| crystal | space group | functional | remark | ratio of bulk to shear moduli (K/G) | P-wave velocity V_P [km/s] | speed of sound (transverse waves) [km/s] | v_m [km/s] | T_Debye [K] | κ_ph,min [W m⁻¹ K⁻¹] |
|---|---|---|---|---|---|---|---|---|---|
| A-site-ordered perovskite TmCu3Fe4O12 | Im-3, cubic | r2SCAN+U | - | 2.10 | 7.32 | 3.95 | 4.41 | 611 | 1.8 |
| SrLa4Te5 | I4/mmm, tetragonal | r2SCAN+rVV10 | metallic, and in good metals electrons carry most of the heat | 2.22 | 3.77 | 2.00 | 2.23 | 205 | 0.41 |
| KBeAs | P-6m2 | r²SCAN | - | 1.30 | 5.38 | 3.32 | 3.66 | 385 | 0.83 |
| Li6CuB4O10 | P1 | r²SCAN | - | 1.63 | 6.60 | 3.84 | 4.26 | 603 | 1.8 |
| Ta2NbW3 | Cmmm, orthorhombic | r²SCAN | metallic, and in good metals electrons carry most of the heat | 3.42 | 4.59 | 2.11 | 2.37 | 276 | 0.75 |
| SrYAuSe3 | P21/m, monoclinic | r2SCAN+rVV10 | - | 2.32 | 3.51 | 1.84 | 2.05 | 208 | 0.46 |
| PdPt3S8 | R-3m, rhombohedral | r2SCAN+rVV10 | - | 1.89 | 3.47 | 1.93 | 2.15 | 237 | 0.56 |
| La4Sb2Te | I-42d, tetragonal | r2SCAN+rVV10 | metallic, and in good metals electrons carry most of the heat | 1.98 | 3.85 | 2.11 | 2.36 | 221 | 0.45 |
| Pd2Pt9Sb | P4/mmm, tetragonal | r²SCAN | metallic, and in good metals electrons carry most of the heat | 5.23 | 3.98 | 1.56 | 1.76 | 210 | 0.63 |
| ordered LaSn0.5Ge0.5 | P21/m, monoclinic | r²SCAN | metallic, and in good metals electrons carry most of the heat | 1.68 | 4.16 | 2.40 | 2.66 | 256 | 0.52 |
| ordered Mg0.5Cd0.5Te | I-42d, tetragonal | r2SCAN+rVV10 | - | 3.05 | 3.48 | 1.66 | 1.87 | 172 | 0.36 |
| RhIrP6 | C2/m | r²SCAN | - | 1.46 | 7.32 | 4.38 | 4.85 | 570 | 1.4 |